Computed values

formula; symmetry; functional; result
RbTlAg2Cl4; I222; r²SCAN+rVV10 shifted to the HSE06 gap; "refractive index n_a at 589 nm 2.02; refractive index for 589 nm light polarised parallel to the b-axis 2.02; refractive index along the c axis at 589 nm 1.95"
cubic Cu4Ni4Sr3; I-43m, No. 217; r²SCAN; "plasmonic FOM (−Re ε/Im ε) at 633 nm 0.31; solar-weighted absorptance of an optically thick sample 39 %; luminous transmittance of a 10 nm thick film 30 %; average interband contribution to Im(ε) in the 800–2500 nm range 48"
tetragonal AlNb5P2; I4/mcm, No. 140; r²SCAN; "plasma frequency ω_p 3.94 eV; RMS Fermi velocity 4.54 ×10⁵ m/s; resistivity–mean free path product (ρλ) 15.3 ×10⁻¹⁶ Ω m²; min. plasma freq. 3.79 eV; Drude plasma energy (maximum over directions) 4.24 eV; ρ_0λ along the best axis 13.3 ×10⁻¹⁶ Ω m²"
monoclinic Ca2Cl8NaSb; P2/m, No. 10; r²SCAN+rVV10; mean atomic volume 27 Å³/atom